Calculated properties

When a neutral vacant zirconium site (VZr) (site 2 of 2) in trigonal Zr2TiMo3N6 [No. 149] (vs. pure elements, 36 atoms/cell) is calculated with DFT-PBEsol, the E_form is 3.31 eV.

We ran DFT-r2SCAN on a hexagonal ZrMn6Ge6(10-11) slab [No. 191] (slab thickness = 11.5 Å) and found that its magnetization M is 1.21 μ_B/atom.

We ran DFT-r2SCAN on a neutral B vacancy (site 3 of 8) in Co7NiB8 [Pm] (32-atom cell) (remark: doubtful: the average over energy may be far from the value at the Fermi level itself, and can even change the other way) and found that its DOS near EF (about ±0.4 eV) is 0.536 states/eV per atom.

We ran DFT-HSE06 on a neutral Nb vacancy (site 3 of 3) in Nb3VN4 [P3m1] (32-atom cell, from the pure elements) (remark: doubtful: it includes the strain energy of another functional's geometry) and found that its E_form is 3.40 eV.

When a neutral Ge vacancy in MgGeP2O8 [C2/m] (48-atom cell, from the pure elements) is calculated with DFT-r2SCAN, the E_form is 11.45 eV.

We ran r2SCAN+rVV10 on the (001) surface of Fe4Pt3Pd2 [C2/m] (15.3 Å film) and found that its magnetization M is 1.66 μ_B/atom.

We ran DFT-r2SCAN on an orthorhombic YbPtGe(0 1 0) slab [No. 62] (slab thickness = 4.4 Å) (remark: doubtful) and found that its surface energy is 1.27 J/m2.

We ran DFT (LDA) on phosphorus-site silicon (SiP) in rhombohedral In3GaPSb3 [No. 160] (site fraction 1/4) (remark: doubtful: it includes the strain energy of another functional's geometry) and found that its energy of substitution is 0.96 eV.